First-principles data

3C-SiC (F-43m), Fe on Si's site, charge -1, 5 unpaired electrons, no free-carrier scattering by r²SCAN + T-matrix and Boltzmann transport (remark: this method missed its lab check on dopants that give free carriers; the defect's scattering is probably a little low; leaves out scattering by the defect's spin or reorientation; may not be converged in the phonon mesh) => lattice thermal conductivity (LTC) with 1 × 10^17 defects/cm^3 at T = 300 K 504 W/(m K), phonon thermal conductivity at 300 K and a defect density of 1 × 10¹⁸ cm⁻³ 493 W/(m K), kL (300 K, defect conc. 1e19 cm⁻³) 424 W/(m K), phonon thermal conductivity at 300 K and a defect density of 1 × 10²⁰ cm⁻³ 264 W/(m K), phonon heat conductivity for 1 × 10²¹ defects per cubic centimeter at 300 K 129 W/(m K)